Calculated properties

PdSb2 in Pa-3, -2% uniaxial strain along [110]; CHGNet 0.3.0 (machine-learned potential); energy relative to the unstrained cell: 0.488 meV/atom; uniaxial stress, positive in tension: -0.339 GPa
ScAlGa$_6$O$_{12}$ in P1, under biaxial strain of +1.5% in the (001) plane, other dimensions fixed; PET-MAD-S 1.6 (machine-learned potential); energy relative to the unstrained cell: 5.718 meV/atom; mean in-plane stress, positive in tension: 5.553 GPa
WMoO$_6$ in P4cc, biaxial ε$_∥$ = -1.5%, (100) plane; PBEsol; energy relative to the unstrained cell: 3.310 meV/atom; mean in-plane stress, positive in tension: -2.772 GPa
Zr$_2$Mo$_5$CrN$_8$ in P2/m, biaxial ε$_∥$ = +3.6%, (001) plane; PET-OMat-S (machine-learned potential); energy relative to the unstrained cell: 33.60 meV/atom; mean in-plane stress, positive in tension: 13.38 GPa
GeSiN2O in Cm, -3% uniaxial strain along [100], other dimensions held; PBE; energy relative to the unstrained cell: 7.866 meV/atom; uniaxial stress, positive in tension: -5.999 GPa
nevskite (bismuth monoselenide), biaxial ε$_∥$ = +1%, (0001) plane; GFN1-xTB (tight binding); energy relative to the unstrained cell: 1.169 meV/atom; mean in-plane stress, positive in tension: 0.708 GPa
ScAlO3 in Cm, -2.4% uniaxial strain along [100], other dimensions held; PBEsol; energy relative to the unstrained cell: 3.929 meV/atom; uniaxial stress, positive in tension: -4.836 GPa
rutile titanium dioxide, biaxial ε$_∥$ = -1.5%, (100) plane; LDA; energy relative to the unstrained cell: 4.091 meV/atom; mean in-plane stress, positive in tension: -4.319 GPa